With r²SCAN+rVV10, we obtain for 4L MoS2 with the stacking sequence AbA/BcB/CaC/AcA (stacking order: bottom → top, anions: uppercase) an interlayer spacing between layers 1 and 2 from the bottom (nearest atomic planes) of 3.100 Å, an interlayer spacing between layers 2 and 3 from the bottom (nearest atomic planes) of 3.092 Å and an interlayer spacing between layers 3 and 4 from the bottom (nearest atomic planes) of 3.118 Å.